{"compound": "ordered PbZnS₀.₅Te₁.₅", "space_group": "Pm, No. 6", "method": "PET-OMAD-S (machine-learned potential)", "lowest optical phonon at the zone centre (negative if imaginary) [cm⁻¹]": 27.20}
{"compound": "NaYAsBr", "space_group": "R3m", "method": "DFT (LDA)", "lowest optical phonon at the zone centre (negative if imaginary) [cm⁻¹]": 75.49, "mean electronic relative permittivity": 6.841}
{"compound": "BaCu₂S₂", "space_group": "I4/mmm, No. 139", "system": "+2% uniaxial strain along [100], other dimensions held", "method": "DFT (PBEsol)", "lowest optical phonon at the zone centre (negative if imaginary) [cm⁻¹]": 71.78}
{"compound": "ordered AlAs₀.₅Sb₀.₅", "space_group": "P3m1, No. 156", "system": "-1% biaxial strain in the (0001) plane", "method": "DFT (r2SCAN)", "lowest optical phonon at the zone centre (negative if imaginary) [cm⁻¹]": 36.85}
{"compound": "ordered In₀.₅Al₀.₅P₀.₅Sb₀.₅", "space_group": "Pmm2, No. 25", "method": "DFT (PBE)", "lowest optical phonon at the zone centre (negative if imaginary) [cm⁻¹]": 64.54}
{"compound": "Ag₄S₃", "space_group": "R3̄m, No. 166", "method": "PET-OMat-S (machine-learned potential)", "lowest optical phonon at the zone centre (negative if imaginary) [cm⁻¹]": -92.11}
{"compound": "2H-tin disulfide", "system": "+1.8% shear strain between [1-100] and [0001]", "method": "vdW-DF-cx", "lowest optical phonon at the zone centre (negative if imaginary) [cm⁻¹]": 195.3}
{"compound": "Mg₂C₂O₃Se₃", "space_group": "C2, No. 5", "method": "DFT (PBE)", "lowest optical phonon at the zone centre (negative if imaginary) [cm⁻¹]": 35.07, "mean electronic relative permittivity": 3.842, "long-wavelength refractive index (mean over directions)": 1.960}